Formula, Symmetry, Functional, Misfit strain for the best symmetry-preserving match to Fe(001) [%], Minimum matching area on Fe(001) within 2% lattice mismatch [Å²], Misfit strain for the best simple symmetry-preserving match to Fe(001) [%], ε_misfit on Fe(001) (best simple lattice match) [%]
tetragonal Ba2CuTeO6, I4/mmm, DFT-r2SCAN, 2.6, 205, 2.6, 2.6